Calculated properties

| Crystal | Space group | Case | Theory | Result |
|---|---|---|---|---|
| AlGaInSb₃ | P1 | Cm-type ordering | SevenNet-0 (machine-learned potential) | cell volume per atom 28.0 Å^3/atom |
| BiTi₂Sc₂Sb | I4mm | - | SevenNet-l3i5 (machine-learned potential) | heat of formation -0.56 eV/atom |